Computed values

dissociation of adsorbed CH3C(CH3)OH into adsorbed CH3C(CH3)O and H on Mo(110) by rev-vdW-DF2 (remark: not checked against measurements) → reaction energy (each species adsorbed separately) -1.36 eV
F-covered Ru(0001) (1.0 F atoms per nm² on the terrace), etch step *RuF4 + *F → RuF5(g) (the Ru is an adatom, and takes F from the terrace), 1.01 nm² surface cell by RPBE//r²SCAN+rVV10 (remark: not checked against measurements; its electronic state is in doubt; other bonds change too; the open-shell product is less sure) → reaction energy (to the separated products) 2.92 eV